1. 6-layer stack of BN in Ab Bc Ca Bc Ab Bc stacking, sites labeled bottom to top, uppercase for anions and lowercase for cations: r2SCAN+rVV10 (remark: not checked against measurements) V_5 − V_4 (mean electrostatic potential at each layer's atoms, layers numbered from the bottom) -123.1 mV, number of electrons transferred per unit area from layer 4 to layer 5 above it 3.27 ×10¹² cm⁻², V_6 − V_5 (mean electrostatic potential at each layer's atoms, layers numbered from the bottom) 90.3 mV, number of electrons transferred per unit area from layer 5 to layer 6 above it -2.99 ×10¹² cm⁻²